DFT results

At the r2SCAN meta-GGA level, a Zn atom (bonded to 3 O and 1 H; to 4 O without the defect; 1.77 Å from the defect) at an O vacancy holding one H (charge -1; as H on metal; the missing O was bonded to 1 Ga and 3 Zn; nearest metals Ga at 1.7 Å, Zn at 1.8 Å, Zn at 2.1 Å, Ga at 3.7 Å and In at 3.7 Å) in amorphous InGaZnO4 of low density (4.75 g/cm³) (remark: such values missed their lab check; a learned potential made the glass; it may ionize in a larger cell; metals trap two of the electrons, and in HSE06 such forms are almost never as stable as charge +1) shows a C_Q(⁶⁷Zn) of -20.1 MHz and an electric-field-gradient (EFG) asymmetry η of 0.87.